A niobium-for-hafnium substitution in monoclinic HfO₂ (charge -1, spin 1, about C1 symmetry, nucleus: O with 3 Hf at 2.12 to 2.23 Å and 1 Nb at 2.22 Å, 2.22 Å from the atom with the most spin) was studied in DFT-HSE06, where its ¹⁷O hyperfine coupling (Axx + Ayy + Azz)/3 equals 0.48 MHz, its axial component of the ¹⁷O hyperfine tensor, (A∥ − A_iso)/2 equals -2.16 MHz, its nuclear quadrupole coupling constant of ¹⁷O equals -0.78 MHz, its asymmetry parameter η equals 0.76, its spin density integrated over the atom's Voronoi cell equals 0.058 electrons and its atomic p spin population ρp (PAW sphere) equals 0.010 electrons.
Within PBEsol on HSE06 geometries, N on O's site next to P on Si's site in alpha-quartz SiO2 (P3221) (charge +1, spin 1/2, about C1 symmetry, nucleus: O with 1 P at 1.53 Å and 1 Si at 1.68 Å, 2.67 Å from the atom with the most spin) is found to have a ¹⁷O hyperfine coupling (Axx + Ayy + Azz)/3 of 1.85 MHz, an axial component of the ¹⁷O hyperfine tensor, (A∥ − A_iso)/2 of -1.58 MHz, a nuclear quadrupole coupling constant of ¹⁷O of -7.04 MHz and a spin density integrated over the atom's Voronoi cell of 0.006 electrons.